Simulation summary

Formula, Space group, System, Method, Remark, Result
2H-tungsten diselenide, -, Ru substitutional on W, HSE06 hybrid DFT, -, zero phonon line (electron capture at charge +1) 1.05 eV; relaxation energy (electron capture at charge +1) 0.19 eV; mean phonon energy (electron capture at charge +1) 17 meV; lower bound on the Huang Rhys factor (electron capture at charge +1) 11.2; classical barrier to nonradiative capture (electron capture at charge +1) 0.97 eV; emission peak if radiative (electron capture at charge +1) 0.86 eV
carbon, "Fd-3m, no. 227", substitutional Mn, DD-RSH-CAM, this method missed its lab check on levels, zero phonon line (hole capture at charge -1) 3.27 eV; relaxation energy (hole capture at charge -1) 0.05 eV; emission peak if radiative (hole capture at charge -1) 3.22 eV; emission width at 300 K (hole capture at charge -1) 0.12 eV
ZB gallium arsenide, -, Na substitutional on Ga, HSE06 hybrid DFT, may be too deep, zero phonon line (electron capture at charge -1) 0.66 eV; relaxation energy (electron capture at charge -1) 0.24 eV; mean phonon energy (electron capture at charge -1) 19 meV; lower bound on the Huang Rhys factor (electron capture at charge -1) 12.9; classical barrier to nonradiative capture (electron capture at charge -1) 0.18 eV; emission peak if radiative (electron capture at charge -1) 0.42 eV
Al₇InN₈, "Cm, no. 8", "Mo substitutional on Al, alloy with ordered site occupancy, 4b crystallographic site with 4 adjacent nitrogen atoms, 1.90 Å away on average", DD-RSH-CAM, -, zero phonon line (electron capture at charge +2) 3.30 eV; relaxation energy (electron capture at charge +2) 0.75 eV; mean phonon energy (electron capture at charge +2) 96 meV; lower bound on the Huang Rhys factor (electron capture at charge +2) 7.8; classical barrier to nonradiative capture (electron capture at charge +2) 2.18 eV; emission peak if radiative (electron capture at charge +2) 2.55 eV
monoclinic hafnium oxide, -, Ag substitutional on Hf, DD-RSH-CAM, -, zero phonon line (hole capture at charge -3) 3.45 eV; relaxation energy (hole capture at charge -3) 1.23 eV; mean phonon energy (hole capture at charge -3) 61 meV; lower bound on the Huang Rhys factor (hole capture at charge -3) 20.0; classical barrier to nonradiative capture (hole capture at charge -3) 1.01 eV; emission peak if radiative (hole capture at charge -3) 2.22 eV
molybdenite (molybdenum disulfide), "P6₃/mmc, no. 194", Si interstitial, r²SCAN+rVV10 with HSE06 band edges, a lower state may be missing, zero phonon line (hole capture at charge +1) 0.83 eV; relaxation energy (hole capture at charge +1) 0.03 eV; emission width at 300 K (hole capture at charge +1) 0.10 eV
cubic SrTiO3, Pm-3m, interstitial Mo, DD-RSH-CAM, a lower state may be missing; this method missed its lab check on levels, zero phonon line (hole capture at charge +4) 2.37 eV; relaxation energy (hole capture at charge +4) 1.41 eV; mean phonon energy (hole capture at charge +4) 65 meV; classical barrier to nonradiative capture (hole capture at charge +4) 0.16 eV; emission peak if radiative (hole capture at charge +4) 0.96 eV; emission width at 300 K (hole capture at charge +4) 0.77 eV
HZO, "P2₁, no. 4", "N interstitial, atomically ordered alloy", DD-RSH-CAM, a lower state may be missing; this method missed its lab check on levels, zero phonon line (hole capture at charge -1) 3.66 eV; relaxation energy (hole capture at charge -1) 1.44 eV; mean phonon energy (hole capture at charge -1) 79 meV; classical barrier to nonradiative capture (hole capture at charge -1) 0.85 eV; emission peak if radiative (hole capture at charge -1) 2.22 eV; emission width at 300 K (hole capture at charge -1) 0.83 eV
MgO, Fm-3m, interstitial Co, DD-RSH-CAM, a lower state may be missing; this method missed its lab check on levels, zero phonon line (hole capture at charge +1) 4.98 eV; relaxation energy (hole capture at charge +1) 1.75 eV; mean phonon energy (hole capture at charge +1) 65 meV; lower bound on the Huang Rhys factor (hole capture at charge +1) 27.0; classical barrier to nonradiative capture (hole capture at charge +1) 1.48 eV; emission peak if radiative (hole capture at charge +1) 3.22 eV
4H-silicon carbide, -, "Ca substitutional on Si, Wyckoff 2a site, 4-fold coordinated by C, mean neighbour distance 1.88 Å", DD-RSH-CAM, -, zero phonon line (hole capture at charge -2) 1.74 eV; relaxation energy (hole capture at charge -2) 0.40 eV; mean phonon energy (hole capture at charge -2) 65 meV; lower bound on the Huang Rhys factor (hole capture at charge -2) 6.2; classical barrier to nonradiative capture (hole capture at charge -2) 1.12 eV; emission peak if radiative (hole capture at charge -2) 1.34 eV
wurtzite aluminum nitride, "P6₃mc, no. 186", Ca substitutional on Al, r²SCAN with HSE06 band edges + a polaron self-interaction correction, this method missed its lab check on levels, zero phonon line (electron capture at charge 0) 4.17 eV; relaxation energy (electron capture at charge 0) 0.74 eV; mean phonon energy (electron capture at charge 0) 76 meV; lower bound on the Huang Rhys factor (electron capture at charge 0) 9.7; classical barrier to nonradiative capture (electron capture at charge 0) 3.98 eV; emission width at 300 K (electron capture at charge 0) 0.59 eV
zinc-blende aluminum phosphide, -, Si interstitial, DD-RSH-CAM, a lower state may be missing; a charge may not be stable; this method missed its lab check on levels, zero phonon line (hole capture at charge +1) 1.53 eV; relaxation energy (hole capture at charge +1) 0.71 eV; mean phonon energy (hole capture at charge +1) 19 meV; lower bound on the Huang Rhys factor (hole capture at charge +1) 36.5; classical barrier to nonradiative capture (hole capture at charge +1) 0.24 eV; emission peak if radiative (hole capture at charge +1) 0.82 eV